First-principles data

Q: What does PBE0-D3(BJ)//ωB97X-D3(BJ) give for gaseous IrFCl3⁺ (singlet, cation of: trichlorofluoroiridium)?
A: The singlet-to-triplet electronic energy change is 0.23 eV.

Task: estimate the LAK on r²SCAN geometries result for an O atom (bonded to 2 In and 1 Ga; 3.86 Å from the defect) at an O vacancy holding two H (charge +2; as one H on metal and a hydroxyl; the missing O was bonded to 1 In and 3 Ga; nearest metals Ga at 1.9 Å, Ga at 2.2 Å, Ga at 2.3 Å, In at 2.5 Å and Ga at 3.6 Å) in amorphous In-Ga mixed oxide with a molar In-to-Ga ratio of 1:5 (remark: such values missed their lab check; a learned potential made the glass).
Answer: ¹⁷O QCC (C_Q) 5.23 MHz

Task: estimate the r2SCAN meta-GGA result for interstitial H in a stack of orthorhombic Hf0.5Zr0.5O2 between TiN(111) electrodes (1.8 Å from the electrode's outer plane at interface 1, 6.3×10¹³ per cm²) (remark: one site in one model; the oxide holds a little charge at the Fermi level; only its sign was checked against measurements).
Answer: shift of the metal/oxide barrier for electrons (positive toward higher effective work function) 0.00 eV

Task: estimate the PBE0-D3(BJ) result for the gas-phase reaction CI4 → CI3 + I.
Answer: BDE_298 142.8 kJ mol⁻¹ and reaction entropy ΔSr (298 K, 1 bar) 153 J/(mol K)

Q: What does ωB97M-V//ωB97X-D3(BJ) give for the gas-phase dissociative ionization e⁻ + GaH(NMe2)2 → GaH(NMe2) + NMe2⁺ + 2 e⁻ (remark: not checked against measurements; a ground state's spin is unsure; the ion is taken intact, though it has a lower isomer)?
A: The thermochemical reaction threshold ΔE(0 K) is 12.00 eV.

Q: What does CCSD(T)//ωB97X-D3(BJ) give for electron-impact ion-pair formation from gas-phase SiH2(AsH3) producing SiH2⁻ and AsH3⁺ (remark: not checked against measurements)?
A: The thermochemical reaction threshold ΔE(0 K) is 9.36 eV.

Task: estimate the RPBE result for Si at the (11-23)[1-100] symmetric tilt grain boundary in hcp Ru (one solute atom per 0.83 nm²) (remark: only its sign in r2SCAN was checked against measurements).
Answer: Rice-Wang change in work of separation per solute atom, solute at its most stable site on either fracture surface (negative if embrittling) -0.72 eV

Q: What does ωB97M-V//r²SCAN+rVV10 give for trisilylamine adsorbed on Si(100)-(2×1), with one H on each dimer atom (coverage 0.85 per nm², intact) (remark: not checked against measurements)?
A: The E_slab+ads − E_slab − E_ads,free is -0.58 eV.

Q: What does PBEsol + dilute-defect thermodynamics with r²SCAN vibrations give for the point defect Vac(Si) in ditantalum silicide (Ta2Si) (I4/mcm, No. 140) (remark: the same calculation in r2SCAN missed its lab check on diffusion in compounds)?
A: The lg cd at thermal equilibrium, 400 °C, stoichiometric material, cd per lattice site is -17.3, the log10 of the equilibrium defect concentration per lattice site at 400 °C with 0.2 at.% excess Si is -27.1 and the log10 of the equilibrium defect concentration per lattice site at 400 °C with 0.2 at.% excess Ta is -4.1.

Q: What does DFT (PBEsol) give for RhTaGe (Pnma, No. 62) (r2SCAN structure, axes b < a < c)?
A: The mean Fermi velocity vF is 2.86 ×10⁵ m/s.

Task: estimate the RPBE + Boltzmann transport result for CrB-type ZrAl (Cmcm) (remark: the same calculation in r2SCAN missed its lab check).
Answer: ρph along the a axis at 373 K 26.7 μΩ-cm, ρph along the b axis at 373 K 71.0 μΩ-cm, electron-phonon resistivity at 373 K along [001] 59.9 μΩ-cm and ρph,avg at 373 K (average over directions) 44.0 μΩ-cm

Q: What does HSE06 on r²SCAN+rVV10 geometries give for antipolar orthorhombic (Pbca) HfO2 with Si on 6.25% of the cation sites, with the dopants filling adjacent cation planes in turn, normal to the polar phase's b axis (stress-free, Hf30Si2O64 cell) (remark: not checked against measurements)?
A: The highest occupied energy level vs. that of the polar Pca2_1 polymorph, aligned on the anions is 0.07 eV and the conduction band edge relative to that of the polar Pca21 phase, with levels aligned at the anions is -0.26 eV.

Q: What does optB88-vdW//rev-vdW-DF2 give for the reaction Co(iPr-amd)2* → Co(CH3CH(CH3)NC(CH3)NC(CH3)CH3)(iPr-amd)* + H* on Co/Si-terminated CoSi(100) (iPr-amd: N,N'-diisopropylacetamidinate) (remark: the same calculation in rev-vdW-DF2 missed its lab check)?
A: The ETS − E(gas-phase reactant) is -3.60 eV.

Task: estimate the r²SCAN-D4//ωB97X-D3(BJ) result for the gas-phase dissociation SnEtCl3 → SnEtCl2 + Cl (remark: not checked against measurements).
Answer: bond dissociation energy (BDE) at 0 K 3.65 eV

Task: estimate the harmonic transition-state theory on optB88-vdW//rev-vdW-DF2 result for the formation of RhCl* and HCl* from RhCl2* and H* on the Si-terminated (011) facet of MnP-type RhSi (b < a < c setting) (remark: the same calculation in rev-vdW-DF2 missed its lab check on barriers; no saddle was found on the path).
Answer: log10(kf/s⁻¹) at 200 °C, per site at unit coverages 4.9, log10(kf/s⁻¹) at 300 °C, per site at unit coverages 6.7, log10(kf/s⁻¹) at 400 °C, per site at unit coverages 7.9 and log10 of the reverse reaction rate per site in s⁻¹ at unit coverages and 300 °C 13.0

Task: estimate the harmonic transition-state theory on rev-vdW-DF2 result for the splitting of adsorbed TiCl3 into adsorbed TiCl2 and one chlorine adatom on the silicon-terminated (210) face of TiSi (axis lengths b < c < a) (remark: this method missed its lab check on barriers).
Answer: lg(k_fwd/s⁻¹) at 200 °C 6.0, lg(k_fwd/s⁻¹) at 300 °C 7.2, lg(k_fwd/s⁻¹) at 400 °C 8.0 and log10 of the reverse reaction rate per site in s⁻¹ at unit coverages and 300 °C 10.5

Task: estimate the PBEsol + Landauer transport result for substitutional Mg on the Al site at the Σ5(310)[001] symmetric tilt grain boundary of CsCl-type RuAl (3.55 solute atoms per nm²) (remark: the same calculation in r2SCAN missed its lab check on pure metals' clean boundaries; may not be converged).
Answer: change in specific resistance relative to the clean grain boundary 0.060 fΩ m², resistance-area product 2.30 fΩ m², average electron reflection coefficient 75.2 % and area-normalised Landauer conductance, G/A 0.3262 ×10¹⁵ S/m²

Q: What does optB88-vdW//rev-vdW-DF2 give for the reaction MoCl4* → MoCl3* + Cl* on Mo(110) precovered with 10.7 NH per nm² (1.12 nm² cell) (remark: the same calculation in rev-vdW-DF2 missed its lab check on clean surfaces' barriers)?
A: The ETS − E(gas-phase reactant) is -3.04 eV and the ΔΔE_TS (covered − clean, each vs. gas phase) is 2.44 eV.

Q: What does r²SCAN with a full core hole give for an O atom (neighbours Ga at 1.87 Å (which has 4 O), Ga at 2.04 Å (5 O), Zn at 2.24 Å (5 O), In at 2.25 Å (6 O), Zn at 2.48 Å (3 O); 3.72 Å from the defect) at an O vacancy (charge 0; the missing O was bonded to 1 In and 2 Zn; nearest metals Zn at 1.4 Å, In at 1.7 Å, Zn at 1.8 Å, In at 3.2 Å and Zn at 3.5 Å) in amorphous InGaZnO4 (cooled at 270 K/ps) (1 eV broadening, energy scale calibrated to ZnO's measured peak) (remark: such values missed their lab check; a learned potential made the glass; the structure isn't a minimum in HSE06)?
A: The onset energy of the oxygen K-edge NEXAFS spectrum at the 0.25 Mb level is 532.23 eV, the O K-edge XAS intensity-weighted average energy (IWAE, 528–548 eV) is 538.48 eV, the energy position of peak 1 of 2 in the O K-edge X-ray absorption near-edge structure is 534.7 eV and the position of the 2nd of 2 oxygen K-edge absorption peaks is 538.8 eV.

Q: What does r²SCAN+rVV10//rev-vdW-DF2 give for Ni(CO)2 adsorbed on Ni-terminated δ-Ni2Si(100) (axes b < a < c) (remark: the same calculation in rev-vdW-DF2 missed its lab check)?
A: The E_form using solid Ni and CH4, H2O and H2 gases as references is 2.61 eV.

Q: What does RPBE//rev-vdW-DF2 give for the O-transfer step from adsorbed CH3C(N)CHO to the Cu(111) surface, CH3C(N)CHO* → CH3C(CH)N* + O* (remark: not checked against measurements)?
A: The ΔE_rxn (species adsorbed separately) is 1.31 eV.

Task: estimate the optB88-vdW//rev-vdW-DF2 result for chain-C6 adsorbed on Si-terminated tetragonal WSi2(112) (chain-C6: a chain of bare carbon atoms) (remark: the same calculation in rev-vdW-DF2 missed its lab check).
Answer: formation energy w.r.t. CH4(g) + H2(g) 9.87 eV

Q: What does LAK give for ZnNi4Zr (F-43m, No. 216) (r2SCAN structure)?
A: The mean Fermi velocity vF is 2.97 ×10⁵ m/s.

Q: What does r²SCAN+rVV10 give for an F atom (bonded to Mo; 2.1 Å above the adsorbate-free surface's top heavy atom) of intact adsorbed MoF6 on uncovered, distorted (100) face of TaN in its cubic phase (coverage 0.65 per nm²) (remark: the thin slab distorts; the surface is metastable, as it has a lower form; at best metastable, as a reacted form is lower)?
A: The internuclear distance of the fluorine-molybdenum bond is 1.91 Å.